DFT results

DFT (PBE) run on LaHfNO2 (space group Pmma) finished: cell volume per atom = 14.3 A^3/atom
DFT (PBE) run on monoclinic TiSi3O8 (space group C2/m), (010) plane strained biaxially by +0.75% finished: direction-averaged hole mass mh (harmonic mean) = 1.582 m0, strain energy Es = 1.161 meV per atom, average in-plane normal stress (+ tensile, − compressive) = 2.952 GPa
DFT (PBEsol) run on monoclinic GaAlB2N4 (space group Cm), under uniaxial strain of +3% in the [001] direction finished: calculated bandgap = 3.52 eV
DFT (PBEsol) run on rhombohedral BiMn2SbO6 (space group R3), ε_biax = +2.25% in the (0001) plane, all other strains zero (remark: doubtful) finished: strain energy Es = 10.88 meV per atom
DFT (PBEsol) run on orthorhombic Zn2CdWO6 (space group Imm2) finished: cell volume per atom = 14.9 A^3/atom
PBE+U run on orthorhombic Ca2FePO6 (space group Cmc2_1) finished: a = 8.994 angstrom, b-axis length = 11.23 angstrom, c lattice constant = 5.236 angstrom
DFT (PBEsol) run on trigonal CdZnO2 (space group P3m1), under uniaxial strain of -2% in the [0001] direction finished: cell volume per atom = 13.9 A^3/atom
DFT (PBE) run on orthorhombic PdAu (space group Imma) (remark: doubtful: it includes the strain energy of another functional's geometry) finished: enthalpy of formation = -0.07 eV/atom
DFT (PBEsol) run on orthorhombic TiRuIr2Si8 (space group Cmmm), at 12 GPa finished: mean density of states in a window of roughly ±0.4 eV centred on EF = 0.302 states/eV per atom
r2SCAN meta-GGA run on tetragonal Cs2AuAsI6 (space group P4/mmm) finished: mean density of states in a window of roughly ±0.2 eV centred on EF = 0.261 states/eV per atom
LDA+U run on tetragonal MgZnO2 (space group P4/mmm) (remark: without LO-TO splitting) finished: maximum zone-center phonon frequency (no LO-TO splitting) = 520 cm⁻¹
DFT (PBEsol) run on rhombohedral CaMnO3 (calcium manganate) (space group R-3) finished: direction-averaged hole mass mh (harmonic mean) = 3.573 m0, highest spin magnetic moment among all atomic sites = 2.623 Bohr magnetons [lab value: CaMnO3 (perovskite, Pnma): ordered moment = 2.7 μB (for Mn, 97% of Mn as Mn4+)]